DFT results

Fr2YInCl6 (Fm-3m) / r²SCAN+rVV10 / ΔEf: -2.23 eV/atom
La2IrPt3Sn4 (P-4m2) / DFT (r2SCAN) / Pt–Sn nearest-neighbor distance: 2.62 Å / Ir–Sn nearest-neighbor distance: 2.66 Å / La–Sn nearest-neighbor distance: 3.47 Å
MnInO3 (P63/mmc) / r²SCAN+U shifted to the HSE06 gap / theoretical onset–gap separation (E_onset − E_gap): 0.25 eV / threshold energy for direct absorption of 10 per micrometer: 2.48 eV / direct-transition absorption coefficient α(589 nm): 0.00 per μm / theoretical maximum power conversion efficiency of a 0.5 μm thick solar cell from direct absorption: 14.8 %
HfTiZn (I4mm) / DFT (r2SCAN) / interband contribution to ε2 at 3 eV: 14 / interband contribution to ε2 at 5 eV: 7.5
PtGaSn (F-43m) / DFT (r2SCAN) / volume-normalized absorption cross section of a small nanosphere in water (400–700 nm): 17 μm²/μm³ / volume-normalized absorption cross section of a small nanosphere in water (700–1350 nm): 5.6 μm²/μm³
Cs3ZnCl5 (I4/mcm) / r²SCAN+rVV10 / distance to the convex hull: 0.0 meV per atom / cohesive energy (E_coh): 3.29 eV/atom / ρ: 3.58 g/cm3
Ni2IrSe6 (C2/m) / r²SCAN+rVV10 / L*: 80 / CIE 1976 a* coordinate: 0.00 / colour coordinate b*: 8 / C* value in CIELAB color space: 8
CuInAt4 (I-4) / r²SCAN+rVV10 / ΔEf: -0.29 eV/atom
ordered LaMg0.25Zn0.75 (Pmmm) / DFT (r2SCAN) / compression modulus: 44 GPa
Sc11Mg9Ni4 (Cmmm) / DFT (r2SCAN) / Sc 3d projected DOS at the Fermi level (states/eV per Sc atom): 1.34 / Ni 3d projected DOS at the Fermi level (states/eV per Ni atom): 0.27
SrYPt2Ga2 (P-3m1) / DFT (r2SCAN) / plasma frequency: 5.07 eV / Fermi velocity vF (rms): 6.30 ×10⁵ m/s / interconnect figure of merit ρλ: 13.2 ×10⁻¹⁶ Ω m² / minimum plasma energy ħω_p: 2.81 eV / ωp,max: 5.89 eV / ρλ product along the best axis: 10.3 ×10⁻¹⁶ Ω m²
Na2La2PaSe6 (C2/m) / r²SCAN+rVV10 / distance to the convex hull: 63 meV per atom / cohesive energy (E_coh): 4.95 eV/atom / ρ: 5.22 g/cm3 / E_form (SOC): -1.880 eV/atom
NaSrVS4 (P21/m) / DFT (r2SCAN) / VB1–VB2 splitting: 0.22 eV
MnBPO4(OH)2 (P3121) / hybrid DFT (HSE06) / theoretical electronic band gap: 5.86 eV
Ta2CTeS (P3m1) / r²SCAN+rVV10 / plasma frequency: 2.17 eV / Fermi velocity vF (rms): 3.80 ×10⁵ m/s / interconnect figure of merit ρλ: 44.0 ×10⁻¹⁶ Ω m² / minimum plasma energy ħω_p: 0.61 eV / ωp,max: 2.62 eV / ρλ product along the best axis: 30.4 ×10⁻¹⁶ Ω m²
Ba2AuScO6 (Fm-3m) / DFT (r2SCAN) / me*: 0.62 mₑ
LaAu3Al (P63/mmc) / DFT (r2SCAN) (remark: elastically unstable) / ρ: 11.7 g/cm3
ZrPd2P2 (P-3m1) / DFT (r2SCAN) / L*: 72 / CIE 1976 a* coordinate: 3 / colour coordinate b*: -3 / C* value in CIELAB color space: 4
KLaS4 (P4/nbm) / r²SCAN+rVV10 shifted to the HSE06 gap / long-wavelength limit of the optical refractive index n∞: 2.29 / ion-clamped dielectric constant: 5.26 / index of refraction at 589 nm: 2.42 / double refraction at long wavelengths: 0.306 / double refraction for 589 nm light: 0.360 / threshold energy for direct absorption of 1 per micrometer: 3.16 eV
RbTl2Br3 (Immm) / r²SCAN+rVV10 shifted to the HSE06 gap / long-wavelength limit of the optical refractive index n∞: 1.99 / ion-clamped dielectric constant: 3.95 / index of refraction at 589 nm: 2.07 / double refraction at long wavelengths: 0.027 / double refraction for 589 nm light: 0.040 / Abbe number: 16
C5H13NO (P212121) / r²SCAN+rVV10 shifted to the HSE06 gap / long-wavelength limit of the optical refractive index n∞: 1.57 / ion-clamped dielectric constant: 2.46 / index of refraction at 589 nm: 1.58 / double refraction at long wavelengths: 0.015 / double refraction for 589 nm light: 0.018 / Abbe number: 69
MgAu2Al3 (Pmc21) / DFT (r2SCAN) / average volume per atom: 17.4 Å^3/atom
BaRh2In2 (C2/m) / DFT (r2SCAN) / plasma frequency: 2.73 eV / Fermi velocity vF (rms): 4.62 ×10⁵ m/s / interconnect figure of merit ρλ: 33.1 ×10⁻¹⁶ Ω m² / minimum plasma energy ħω_p: 2.34 eV / ωp,max: 3.13 eV / ρλ product along the best axis: 26.8 ×10⁻¹⁶ Ω m²
LiYbW2O8 (P2/c) / DFT (r2SCAN) / 5d orbital population per Yb atom (occupied states): 1.1 / Yb 5d-band center vs. VBM (occupied states): -3.29 eV / 4f orbital population per Yb atom (occupied states): 13 / Yb 4f-band center vs. VBM (occupied states): -1.22 eV / 5d orbital population per W atom (occupied states): 3.0 / W 5d-band center vs. VBM (occupied states): -4.13 eV